{"compound": "ZnCr2Se4", "space_group": "Fd-3m", "method": "DFT (r2SCAN)", "3d orbital population per Zn atom (occupied states)": 10, "zinc 3d band centre (filled states only, valence band top at zero) [eV]": -7.01, "3d orbital population per Cr atom (occupied states)": 4.7, "chromium 3d band centre (filled states only, valence band top at zero) [eV]": -2.19, "4p orbital population per Se atom (occupied states)": 4.8, "selenium 4p band centre (filled states only, valence band top at zero) [eV]": -2.88}